Calculated properties

Within HSE06, a Si atom (bonded to 3 C at 1.86 to 1.88 Å; 0.0 Å from the defect's centre; 0.4 Å into the 4H-SiC from the interface) at a Si dangling bond (backed by three C) (charge 0; spin moment 1 μB; 0.4 Å into the 4H-SiC from the interface) in a stack of SiO2 on 4H-SiC(1-100) (remark: one small model of the interface) is found to have an intrinsic-atomic-orbital (IAO) charge of Si (ground state) of 0.78 e.